Calculated properties

- low-cristobalite SiO2(101) with 4.9 NH2 per square nanometre, etch step (*O)3SiF + HF(g) + H2O(g) → (*O)2SiF2 + *OH + H2O(g) (HF breaking the Si-O back bond, with H2O as the proton's relay), 1.63 nm² cell: transition-state theory on HSE06-D3(BJ)//r2SCAN+rVV10 with a ωB97M-V cluster correction (remark: r2SCAN+rVV10 missed its lab check on barriers; a proton is already shared or passed in the adsorbed state; other bonds change too; the surface is metastable, as it has a lower form) log base 10 of the per-second reaction rate constant of the adsorbed species at 25 °C -9.4, log base 10 of the per-second reaction rate constant of the adsorbed species at 250 °C -0.1, log base 10 of the per-second reaction rate constant of the adsorbed species at 600 °C 4.9